Computed values

| formula | symmetry | case | functional | remark | formation energy from the elements [eV atom⁻¹] |
|---|---|---|---|---|---|
| NbMoS₃Se | Pm | nanosheet, number of layers: 1 | DFT-r2SCAN | doubtful: it includes the strain energy of another functional's geometry | -1.01 |